We ran DFT-r2SCAN on Mg5NiO6 in C2/m (remark: without LO-TO splitting) and found that its top optical phonon is 577 cm⁻¹.
We ran DFT-r2SCAN on Ag$_2$CaS$_4$Sn in P$\bar{4}$2m, #111 and found that its calculated band gap is 1.10 eV.
We ran DFT-r2SCAN on DyPt2Si2 in P4/nmm and found that its density is 11.84 g/cm³, its energy above competing phases is -62 meV/atom and its states at Fermi level is 0.44 per eV per atom.
We ran Boltzmann equation in r2SCAN on BaIn2Sb4 in Pnma and found that its share of the lattice thermal conductivity that is tunnelling between modes at 300 K by the Boltzmann equation in r2SCAN is 13.70 %, its ratio of the best direction's lattice thermal conductivity to the worst's at 300 K by the Boltzmann equation in r2SCAN is 2.98, its lattice thermal conductivity in its worst direction at 300 K by the Boltzmann equation in r2SCAN is 0.44 W/(m K), its mean width of the phonons, as a share of their frequency, at 300 K by the Boltzmann equation in r2SCAN is 2.05 % and its mean lattice thermal conductivity at 300 K by the Boltzmann equation in r2SCAN is 0.82 W/(m K). When it is measured, the thermal conductivity is 1.7 W/(m K) (298 K, total, ingot sample, p-type).
When Na$_2$O$_7$Ti$_3$ in P2$_1$/m, #11 is calculated with Boltzmann equation in r2SCAN, the share of the lattice thermal conductivity that is tunnelling between modes in r2SCAN at 300 K is 37.06 %, the ratio of the best direction's lattice thermal conductivity to the worst's at 300 K by the Boltzmann equation in r2SCAN is 2.08, the lattice thermal conductivity in its worst direction at 300 K by the Boltzmann equation in r2SCAN is 1.36 W/(m K), the mean width of the phonons, as a share of their frequency, in r2SCAN at 300 K is 7.1 % and the mean lattice thermal conductivity at 300 K by the Boltzmann equation in r2SCAN is 2.08 W/(m K).
We ran r2SCAN+DMFT at 600 K with a fixed double counting and no 4f levels on trivalent Ce, paramagnetic, from the conductivity under 0.5 eV on B$_6$Ce$_4$Fe$_3$ in R$\bar{3}$m, #166 and found that its plasma energy of the conductivity under 0.5 eV by DMFT is 3.07 eV.
When RhSbSe in P2$_1$3, #198 is calculated with Boltzmann equation in r2SCAN+rVV10, the share of the lattice thermal conductivity that is tunnelling between modes at 300 K by the Boltzmann equation in r2SCAN is 0.71 %, the ratio of the best direction's lattice thermal conductivity to the worst's at 300 K by the Boltzmann equation in r2SCAN is 1.00, the lattice thermal conductivity in its worst direction at 300 K by the Boltzmann equation in r2SCAN is 18.15 W/(m K), the mean width of the phonons, as a share of their frequency, at 300 K by the Boltzmann equation in r2SCAN is 0.23 % and the mean lattice thermal conductivity in r2SCAN with dispersion forces at 300 K is 18.2 W/(m K).
We ran r2SCAN+rVV10 on GeInS in R$\bar{3}$m, #166 and found that its energy of formation is -0.46 eV per atom.